DFT results

Calculations on In$_{2}$STe$_{2}$ (space group Imm2) with SCAN+rVV10 yield a volume of 32.6 A^3/atom.

Calculations on Sr$_{2}$Ni$_{2}$Si$_{5}$Ge (space group Amm2) (under an applied pressure of 6 GPa) with optB88-vdW yield a near-Fermi-level density of states (DOS, window half-width ≈ 0.2 eV) of 0.305 states/eV per atom.

Calculations on SrTa$_{2}$S$_{5}$O (space group Cm) (uniaxial [001] strain of +2%) with GGA-PBEsol (remark: doubtful) yield an average electronic part of the relative permittivity of 8.558 and a direction-averaged n(0) of 2.925.

Calculations on Fe$_{4}$Ir (space group I4/m) with r²SCAN yield a volume of 12.5 A^3/atom.

With r²SCAN, we obtain for Na$_{3}$LiSr$_{2}$O$_{4}$ (space group Cm) (remark: without LO-TO splitting) a highest phonon wavenumber at q = 0 (without LO–TO splitting) of 476 cm⁻¹.

With r²SCAN, we obtain for La$_{2}$Zn$_{2}$I (space group P-6m2) a near-Fermi-level density of states (DOS, window half-width ≈ 0.2 eV) of 0.939 states/eV per atom, a directionally averaged bare plasma frequency of 2.816 eV, an ab-plane unscreened plasma frequency of 2.602 eV, a free-carrier plasma energy in the c direction of 3.203 eV, a ρ$_{0λ}$ averaged over transport directions of 17.95 10⁻¹⁶ Ω m² and a basal-plane resistivity scaling figure of merit (ρ$_{0λ}$) of 19.13 10⁻¹⁶ Ω m².

Calculations on In2GaAlAs4 (space group Pmm2) with r²SCAN yield a theoretical E$_{g}$ of 0.69 eV.

Calculations on LaPdZnSi$_{2}$ (space group I-4m2) with r2SCAN+SOC yield an E$_{f}$ of -0.80 eV/atom.